Computed values

Compound; System; Method; Remark; Energy barrier to polarisation reversal, ΔEb [meV per formula unit]
substoichiometric polar Pca2_1 ZrO2 with uncompensated oxygen vacancies occupying 3.12% of the O sublattice; (111) film at +2% biaxial strain, Zr32O62 cell, uniform polarization reversal with oxygen crossing the cation planes, through Pbcm; HSE06 on r2SCAN+rVV10 geometries; not checked against measurements; 173.5